Computed values

| Crystal | Symmetry | System | Method | Volume [Å³/atom] |
|---|---|---|---|---|
| MgPt2Zn3 | Cmmm | - | HSE06 | 16.4 |
| BaAuSi2Ge | I4mm | - | HSE06 | 21.3 |
| ZrMoS2Te2 | P3m1, trigonal | - | LDA | 22.3 |
| Sn3HgPb2S6 | P-31m, trigonal | - | PBEsol | 24.0 |
| Al4BAs3Sb2 | R3m, rhombohedral | - | r²SCAN | 23.7 |
| LaYCd2 | Fm-3m | - | PBEsol | 27.1 |
| Tl2O2ClI | Pmm2, orthorhombic | - | HSE06+D3(BJ) | 22.6 |
| Y2Sc2Se3S | Pm, monoclinic | (001)-plane biaxial strain: -2% | r²SCAN | 21.1 |